DFT results

Compound & Symmetry & Method & Distance between the nearest ruthenium and fluorine atoms [Å] & Distance between the nearest palladium and fluorine atoms [Å] & Distance between the nearest silver and fluorine atoms [Å] \\
\hline
Ag₂PdRuF₈ & P1̄ & r2SCAN meta-GGA & 1.89 & 1.96 & 2.33 \\